TaWSi4 [Cmmm], (010) surface, 4.0 Å film
functional: optB86b-vdW
remark: doubtful: it includes the strain energy of another functional's geometry
surface energy: 2.49 J/m2

Ni$_{2}$GeSi (010) [Pmn2$_{1}$, orthorhombic], 5.4 Å slab
functional: SevenNet-0 (machine-learned potential)
surface energy: 1.30 J/m2